Computed values

* (010)-oriented Sc2V2O7 surface [C2/m], film thickness 13.3 Å: HISS (remark: doubtful) EA 2.24 eV
* (100)-oriented BaCuPS4 surface [I-4], film thickness 6.8 Å: r2SCAN EA 2.67 eV
* indium sulphide (In2S3) [Pbam], isolated sheet, 2L: rev-vdW-DF2 EA 4.89 eV
* SnPtO4, sheet: SCAN EA 5.07 eV
* GaBNP [C2/m], isolated sheet, 2L: HSE06+D3 EA 3.65 eV
* (010)-oriented ScNbCo2Sb2 surface [Pmn2_1], film thickness 8.4 Å: HSE06 EA 3.95 eV
* (11-20)-oriented Al2BPAs2 surface [P3m1], film thickness 9.4 Å: PBEsol EA 4.45 eV
* Sb6STe8, neutral Te vacancy defect (site 2 of 3) in a sheet, 30 atoms/cell: r2SCAN (remark: doubtful) EA 4.35 eV
* SbAsO3, neutral As antisite on the Sb site in a sheet, 30 atoms/cell: PBEsol (remark: doubtful) EA 2.07 eV
* (010)-oriented Pb2HgS3 surface [C2/m], film thickness 14.8 Å: mTASK EA 3.53 eV
* As5P [Aem2], isolated sheet, 1-layer: r2SCAN+D3(BJ) (remark: doubtful) EA 3.80 eV
* palladium selenite (PdSeO3), isolated sheet: HISS EA 3.43 eV
* indium(III) arsenide (InAs) [P4_2/mnm], (001) facet, film thickness 4.3 Å: mTASK EA 2.84 eV; vs measured: InAs (zincblende, F-43m): electron affinity 4.9 eV (298 K)
* (101)-oriented Rb2PdBr4Cl2 surface [I4/mmm], film thickness 5.9 Å: sX-LDA EA 5.45 eV
* potassium tetrahydroborate (KBH4) [P4_2/nmc], (001) facet, film thickness 16.3 Å: PBEsol+D3(BJ) EA 0.68 eV
* (001)-oriented Ra2GeO4 surface [I4/mmm], film thickness 6.7 Å: r2SCAN+D3(BJ) EA 0.69 eV
* (001)-oriented KAuS3 surface [C2/c], film thickness 3.4 Å: HISS EA 2.15 eV
* YAgSe2 [P-3m1], (11-20) surface, 8.0 Å film: PBEsol EA 3.89 eV
* Y2ScN3 [Immm], (010) surface, 4.8 Å film: r2SCAN EA 2.07 eV
* (101)-oriented Zn2GeTe4 surface [I-42m], film thickness 5.3 Å: HSEsol EA 3.77 eV
* (010)-oriented wolframite-type gallium tantalate surface, film thickness 11.2 Å: HISS+SOC EA 3.70 eV
* Pb2Sn4S3Se3 [P2/m], (110) surface, 3.6 Å film: PBEsol EA 4.15 eV
* Cs2PbSn2Te4 [C2/m], (010) surface, 4.4 Å film: HSE06 EA 3.47 eV
* BiRhBr6 [C2], isolated sheet, 3L: HISS EA 4.50 eV